Computed values

Formula; Space group; Theory; Calculated band gap [eV]
Hg(PF6)Cl; C2; HSE06; 3.65